First-principles data

## rhombohedral Al2AsGe4Y3Zn2 in R3m, no. 160, gap: HSE06
Meep, on r2SCAN results
reticle-induced offset in best focus between two pitches: 13.1 nm
contrast for dense lines and spaces on the mask: 91.6 %

## tetragonal InPt6Sn in P4/mmm, no. 123, gap: HSE06
Meep, on PBEsol results
reticle-induced offset in best focus between two pitches: 5.8 nm
contrast for dense lines and spaces on the mask: 96.9 %

## hexagonal N21Nb15Si4 in P-6m2, no. 187, gap: HSE06
Meep, on r2SCAN results
reticle-induced offset in best focus between two pitches: 8.0 nm
contrast for dense lines and spaces on the mask: 99.2 %

## cubic GaOs2Ta in Fm-3m, no. 225, gap: HSE06
Meep, on PBEsol results
reticle-induced offset in best focus between two pitches: 8.2 nm
contrast for dense lines and spaces on the mask: 91.6 %

## cubic IrLu2Rh in Fm-3m, no. 225, gap: HSE06
Meep, on r2SCAN results
reticle-induced offset in best focus between two pitches: 6.6 nm
contrast for dense lines and spaces on the mask: 94.6 %

## Ir5Se8 in C2/m, gap: HSE06
an index that was given by hand results
remark: with an index that was given by hand
reticle-induced offset in best focus between two pitches: 7.4 nm
absorber thickness for OD = 3 at λ = 193 nm: 47 nm
contrast for dense lines and spaces on the mask: 93.5 %
real part of the film's complex refractive index at 193 nm: 1.70
extinction coefficient κ of the film at a wavelength of 193 nm: 2.30

## UAu2Sn in I4/mmm, gap: HSE06
Meep, on r2SCAN results
reticle-induced offset in best focus between two pitches: 8.3 nm
contrast for dense lines and spaces on the mask: 94.5 %

## PaAu2Sn in Fm-3m, gap: HSE06
Meep, on PBEsol results
reticle-induced offset in best focus between two pitches: 8.4 nm
contrast for dense lines and spaces on the mask: 93.3 %

## monoclinic P4TaV in Cm, no. 8, gap: HSE06
Meep, on r2SCAN results
reticle-induced offset in best focus between two pitches: 7.3 nm
contrast for dense lines and spaces on the mask: 92.9 %

## cubic nickel disilicide in Fm-3m, no. 225, gap: HSE06
an index that was given by hand results
remark: with an index that was given by hand
reticle-induced offset in best focus between two pitches: 6.0 nm
absorber thickness for OD = 3 at λ = 193 nm: 46 nm
contrast for dense lines and spaces on the mask: 97.9 %
real part of the film's complex refractive index at 193 nm: 2.80
extinction coefficient κ of the film at a wavelength of 193 nm: 2.20

## tetragonal Al4BaIr3 in P4/mmm, no. 123, gap: HSE06
Meep, on r2SCAN results
reticle-induced offset in best focus between two pitches: 9.8 nm
contrast for dense lines and spaces on the mask: 96.6 %

## hexagonal FeN2W in P63/mmc, no. 194, gap: HSE06
an index that was given by hand results
remark: with an index that was given by hand
reticle-induced offset in best focus between two pitches: 7.9 nm
absorber thickness for OD = 3 at λ = 193 nm: 50 nm
contrast for dense lines and spaces on the mask: 93.8 %
real part of the film's complex refractive index at 193 nm: 1.60
extinction coefficient κ of the film at a wavelength of 193 nm: 2.15

## NiO2 in C2/m, gap: HSE06
Meep, on r2SCAN with the gap of HSE06 results
reticle-induced offset in best focus between two pitches: 10.3 nm
contrast for dense lines and spaces on the mask: 93.4 %

## BaSr2SbN in P63/mmc, gap: HSE06
Meep, on r2SCAN with the gap of HSE06 results
reticle-induced offset in best focus between two pitches: 11.1 nm
contrast for dense lines and spaces on the mask: 94.7 %

## Pb2Cu3InO7 in Pmmm, gap: HSE06
Meep, on r2SCAN results
reticle-induced offset in best focus between two pitches: 6.1 nm
contrast for dense lines and spaces on the mask: 98.6 %

## cubic BIr3Sc in Pm-3m, no. 221, gap: HSE06
Meep, on r2SCAN results
reticle-induced offset in best focus between two pitches: 7.9 nm
contrast for dense lines and spaces on the mask: 94.4 %

## hexagonal Al3OsTa2 in P63/mmc, no. 194, gap: HSE06
Meep, on PBEsol results
reticle-induced offset in best focus between two pitches: 5.4 nm
contrast for dense lines and spaces on the mask: 97.3 %

## Mn2Al3 in P4132, gap: HSE06
an index that was given by hand results
remark: with an index that was given by hand
reticle-induced offset in best focus between two pitches: 7.1 nm
absorber thickness for OD = 3 at λ = 193 nm: 40 nm
contrast for dense lines and spaces on the mask: 93.1 %
real part of the film's complex refractive index at 193 nm: 1.90
extinction coefficient κ of the film at a wavelength of 193 nm: 2.64

## orthorhombic CrNi2O8W in Amm2, no. 38, gap: HSE06
Meep, on r2SCAN with the gap of HSE06 results
reticle-induced offset in best focus between two pitches: 10.7 nm
contrast for dense lines and spaces on the mask: 100 %

## tetragonal Bi4O13Ta18 in P4/mmm, no. 123, gap: HSE06
Meep, on r2SCAN results
reticle-induced offset in best focus between two pitches: 7.0 nm
contrast for dense lines and spaces on the mask: 94.8 %

## rhombohedral Ir5Rh3S2Sb8Se6 in R3, no. 146, gap: HSE06
Meep, on r2SCAN with the gap of HSE06 results
reticle-induced offset in best focus between two pitches: 7.9 nm
contrast for dense lines and spaces on the mask: 92.8 %